Calculated properties

*CH3CHC → *CH2CHC + *H over Ir(100) / rev-vdW-DF2 (remark: not checked against measurements) / reaction energy relative to isolated adsorbed species, without coadsorbate interactions -0.24 eV
V_O defect in the interface region of a-La2O3 on a-SiO2, 3.1 Å deep in the a-La2O3 layer measured from interface 1, bonded to 4 La / HSE06 (remark: one site in one model; the glass itself may hold the carrier; this method missed its lab check; includes rebonding) / vertical defect level above the valence band edge of amorphous La2O3, charge state 0 to +1 3.12 eV / ionic relaxation energy in charge state +1 after a vertical transition from charge state 0 1.03 eV / ΔQ (+1/0) 7.4 amu^½ Å